Calculated properties

According to PBEsol, OsCr8 in I4/mmm has a density of states within about 0.2 eV of the Fermi level of 0.967 states/eV per atom.
According to LDA, Ta3B2 in P4/mbm ((110)-plane biaxial strain: -4.5%) has a density of states within about 0.2 eV of the Fermi level of 0.277 states/eV per atom.
According to r2SCAN, AgIrLa in Imma (in the unit cell of LaIrCu) has a density of states within about 0.2 eV of the Fermi level of 0.414 states/eV per atom.
At the mBEEF level, V5Sb4 in I4/m shows a density of states within about 0.2 eV of the Fermi level of 0.663 states/eV per atom.
At the vdW-DF2 level, AlHf2N in R3m (in the unit cell of Hf2InN) shows a density of states within about 0.2 eV of the Fermi level of 0.419 states/eV per atom and a mean Fermi velocity of 4.386 10⁵ m/s.
At the SCAN level, Ge5Si4C in Imm2 ((001)-plane biaxial strain: +1%) shows a density of states within about 0.2 eV of the Fermi level of 0.063 states/eV per atom.
According to PBEsol, BaCeMn2O6 in P4/mmm has a density of states within about 0.2 eV of the Fermi level of 0.895 states/eV per atom, a spin polarisation near the Fermi level of 73.55 % and a largest spin moment on one atom of 3.237 μB.
According to WC, TiTaAl in P63/mmc has a density of states within about 0.2 eV of the Fermi level of 0.412 states/eV per atom, a shear modulus (Hill average) of 88.20 GPa, a Young's modulus (Hill average) of 222.6 GPa, an elastic constant C11 of 284.7 GPa, an elastic constant C12 of 107.9 GPa and an elastic constant C13 of 69.42 GPa.
According to LDA, IrHf in P4/mmm has a density of states within about 0.2 eV of the Fermi level of 0.749 states/eV per atom, a mean Fermi velocity of 5.324 10⁵ m/s, a shear modulus (Hill average) of 69.11 GPa, a Young's modulus (Hill average) of 189.0 GPa, an elastic constant C11 of 317.9 GPa and an elastic constant C12 of 170.4 GPa.
According to SCAN+rVV10, GaIn3NAs3 in R3m has a density of states within about 0.2 eV of the Fermi level of 0.118 states/eV per atom.
At the vdW-DF-C09 level, AsSbSTe2 in Cm shows a density of states within about 0.2 eV of the Fermi level of 0.122 states/eV per atom.
According to LDA, dimolybdenum nitride in I41/amd (+2.4% [110] uniaxial strain, lateral dimensions fixed) has a density of states within about 0.2 eV of the Fermi level of 0.723 states/eV per atom.
At the r2SCAN level, AgCoW2 in Pmm2 shows a density of states within about 0.2 eV of the Fermi level of 0.778 states/eV per atom and a mean Fermi velocity of 3.366 10⁵ m/s.
At the HSE06 level, Bi3SnGaZn in Imm2 shows a density of states within about 0.2 eV of the Fermi level of 0.071 states/eV per atom.
At the PBEsol level, rock-salt HgSe in Fm-3m (at 6 GPa) shows a density of states within about 0.2 eV of the Fermi level of 0.456 states/eV per atom and a mean Fermi velocity of 7.522 10⁵ m/s.
According to PBEsol, CrRu2Ir6 in C2/m has a density of states within about 0.2 eV of the Fermi level of 0.897 states/eV per atom, a shear modulus (Hill average) of 199.1 GPa, a Young's modulus (Hill average) of 505.6 GPa, a Poisson's ratio (Hill average) of 0.269, a longitudinal speed of sound in a polycrystal of 5.753 km/s and a transverse speed of sound in a polycrystal of 3.233 km/s.
According to PBEsol, SnAuNi4 in C2/m (remark: doubtful: the average over energy may be far from the value at the Fermi level itself, and can even change the other way) has a density of states within about 0.2 eV of the Fermi level of 0.925 states/eV per atom.
According to r2SCAN, Hf4AuGeC2 in P-6m2 (+3% biaxial strain in the (0001) plane, other dimensions held) has a density of states within about 0.2 eV of the Fermi level of 0.445 states/eV per atom, an energy relative to the unstrained cell of 33.23 meV/atom and a mean in-plane stress, positive in tension of 10.30 GPa.
According to r2SCAN, PdAuAl2 in P-3m1 (on the lattice of PdAuIn2) has a density of states within about 0.2 eV of the Fermi level of 0.440 states/eV per atom, a mean Fermi velocity of 8.480 10⁵ m/s, a shear modulus (Hill average) of 9.49 GPa, a Young's modulus (Hill average) of 25.18 GPa, an elastic constant C11 of 29.46 GPa and an elastic constant C12 of 5.11 GPa.
At the HSE06 level, SnAl2GaLa2 in P-6m2 shows a density of states within about 0.2 eV of the Fermi level of 0.338 states/eV per atom.
According to r2SCAN, marcasite rhodium dinitride (-0.8% uniaxial deformation along [010]) has a density of states within about 0.2 eV of the Fermi level of 0.534 states/eV per atom, an energy relative to the unstrained cell of 1.337 meV/atom and a uniaxial stress, positive in tension of -5.317 GPa.
At the PBEsol level, RuFeP2 in P21/m (+1% biaxial strain in the (001) plane, other dimensions held) shows a density of states within about 0.2 eV of the Fermi level of 0.473 states/eV per atom, a spin polarisation near the Fermi level of -31.79 %, a largest spin moment on one atom of 0.333 μB and a mean in-plane stress, positive in tension of 5.051 GPa.
According to rev-vdW-DF2, 1T-zirconium(IV) telluride in P-3m1 (applied [11-20]–[1-100] shear of +1.2%) has a density of states within about 0.2 eV of the Fermi level of 0.338 states/eV per atom, a mean Fermi velocity of 4.798 10⁵ m/s, an energy relative to the unstrained cell of 0.360 meV/atom and a shear stress of 0.340 GPa.
According to HSE06, AgCu4Sn in F-43m has a density of states within about 0.2 eV of the Fermi level of 0.313 states/eV per atom.